DFT results

rhombohedral P1 S3 Sn1 (R-3, rhombohedral)
functional: rev-vdW-DF2
remark: doubtful
electron effective mass m*: 0.38 m0

PdTl2BrCl5 (I4mm)
functional: r2SCAN
electron effective mass m*: 0.59 m0

monoclinic Cd6 S1 Se4 Te1 (C2, monoclinic)
functional: r2SCAN
electron effective mass m*: 0.10 m0

orthorhombic Ca1 O6 Sr1 Zr2 (Pmn21, orthorhombic)
functional: r2SCAN
electron effective mass m*: 0.84 m0

monoclinic Al4 As2 Ga1 Sb3 (Cm, monoclinic)
functional: r2SCAN
electron effective mass m*: 0.36 m0

LiAl4InS4Se4 (P-42m)
functional: r2SCAN
electron effective mass m*: 0.33 m0

monoclinic Ga2Se3 (gallium(III) selenide) (C2/m, monoclinic), free-standing 2D crystal, 2 layers
functional: PBEsol+D3(BJ)
electron effective mass m*: 0.20 m0

tetragonal F3 In1 Tl1 (I4/mmm, tetragonal)
functional: r2SCAN+rVV10
electron effective mass m*: 0.91 m0